DFT results

When a Ti atom (in C9H21O3Ti; bonded to 3 O, and to N of the surface) of the adsorbed product of the step Ti(OiPr)4 → Ti(OiPr)3* + OiPr* on pristine TiN (100) facet (coverage 0.86 per nm²) is calculated with r²SCAN on r²SCAN+rVV10 geometries (remark: not fully relaxed in its magnetic state; the product may have lower forms), the ground-state Bader charge of Ti is 1.78 e, the Bader charge on Ti in the core-hole state, including the charge of the hole is 1.46 e, the ground-state spin moment on the titanium atom is 0.00 Bohr magnetons, the local spin moment of Ti in the presence of the core hole is -0.21 Bohr magnetons and the Bader electron gain ΔN of the adsorbate in response to core ionization (overestimates the transferred charge) is 1.22. When Ti migration by the vacancy mechanism in Ni2Al3 (P-3m1) (on Ni's site, paired with a vacancy of Ni) is calculated with r2SCAN, the QTAIM (Bader) net atomic charge of Ti at the saddle point is 1.05 e, the μ(Ti) at the transition state is 0 Bohr magnetons, the defect relaxation volume in the saddle-point configuration is 10.1 Å^3, the d$_{min}$(Ti-Ni) at the TS is 2.55 Å and the d$_{min}$(Ti-Al) at the TS is 2.56 Å. When a Ti atom (bonded to 4 Cl, and to 2 N of the surface) of intact adsorbed TiCl4 on pristine GaN (10$\bar{1}$0) facet (coverage 1.01 per nm²) is calculated with r²SCAN on r²SCAN+rVV10 geometries (remark: partly dissociated, with a bond stretched by over 18%), the ground-state Bader charge of Ti is 1.99 e. We ran r²SCAN on r²SCAN+rVV10 geometries on a surface Ti atom (bonded to 5 O, and to F of the adsorbate; 0.4 Å below the adsorbate-free surface's top heavy atom; one of 2 alike) beside reacted XeF2 (split into Xe (with no bond to the surface) and 2 × F (on Ti)) on pristine anatase TiO$_{2}$(101) (coverage 0.86 per nm²) (remark: other products may be lower; less sure, as electrons probably drifted into a level that the hole pulls down) and found that its Bader charge on Ti in the core-hole state, including the charge of the hole is 2.16 e.